DFT results

Cd2As3I (C2/c, #15) by DFT (r2SCAN) => maximum directional lattice thermal conductivity at 300 K from the Boltzmann transport equation with r2SCAN 1.78 W/(m·K)